Computed values

Task: estimate the DFT-r2SCAN result for the (11-20) surface of Zr2CN (R-3m) (9.8 Å film).
Answer: work function 2.96 eV

Task: estimate the HSE06@PBE result for a neutral Zn-on-Cd antisite (site 2 of 2) in CdZn2O3 (Cm) (36-atom cell).
Answer: computed widest gap near the Fermi level 1.871 eV and computed gap between filled and empty levels 1.871 eV

Q: What does DFT-r2SCAN give for Ag (silver) (R-3m)?
A: The lattice constant a is 2.908 Å, the lattice constant c is 21.32 Å, the density is 10.33 g/cm³, the mean distance to the nearest neighbour is 2.902 Å and the shortest distance between two atoms is 2.902 Å.
Experiment gives Ag (phase not stated) a density of 10.5 g/cm³ (293 K, cubic).

Task: estimate the DFT-r2SCAN result for the neutral tantalum vacancy (V_Ta) (site 2 of 2) in Ta2ScLuO8 (C2) (24-atom simulation cell).
Answer: net spin moment of the cell 5 μB and largest spin moment on one atom 1.139 μB